formula  system  method  remark  closest Mo···H contact, Mo of the molecule to H of an inhibitor [Å]  Δz of the precursor's Mo from the undisturbed layer's top heavy atom, positive above it [Å]  sum of the Bader net atomic charges over the adsorbed molecule [e]
bare TiN(100)  MoO2Cl2 adsorbed on a full inhibitor layer of butanal (bound by butanal → C4H7O* + ½ H2; 5.6 per nm²), 1.78 nm² cell  r²SCAN+rVV10  it binds more strongly between the inhibitors  3.27  0.5  -0.32
clean Mo(110) surface  MoCl5 adsorbed on a full inhibitor layer of ethanol (bound by EtOH → C2H5O* + ½ H2; 5.9 per nm²), 1.54 nm² of surface per supercell  r²SCAN+rVV10  the adsorbed precursor is ionized, so this holds only at about one per cell  2.81  2.4  -0.90
clean W(110) surface  MoCl5 adsorbed on a full inhibitor layer of butylamine (bound by BuNH2 → C4H10N* + ½ H2; 6.1 per nm²), 1.48 nm² of surface per supercell  r²SCAN+rVV10  the adsorbed precursor is ionized, so this holds only at about one per cell  2.99  3.0  -0.66
amorphous Al₂O₃ with 7.2 OH per 100 Å² of surface  MoO2Cl2 adsorbed on a full inhibitor layer of 1-octanethiol (bound by OctSH + OH* → C8H17S* + H2O; 4.5 per nm²), 1.11 nm² of surface per supercell  r²SCAN+rVV10  one patch of a glass that a learned potential made; the slab has a lower form  2.83  0.4  -0.01